Calculations on Cd substituting for In in Ti5In2 (C2/m) (1 in 8) with LDA yield a mean density of states in a window of roughly ±0.4 eV centred on E_F of 1.204 states/eV per atom. With r2SCAN, we obtain for Co9MoTa2 (P4/mmm) a mean density of states in a window of roughly ±0.4 eV centred on E_F of 0.784 states/eV per atom.